Simulation summary

Crystal & Space group & Functional & Cell volume per atom [Å3/atom] \\
\hline
AlCu₇ & No. 166 & DFT-r2SCAN & 12 \\
InGaAlP3 & Pmm2 & DFT-PBEsol & 22 \\
Zr₃ScS & No. 221 & AM05 & 22 \\
Al₈AsP₃Sb₄ & No. 5 & DFT-r2SCAN & 25 \\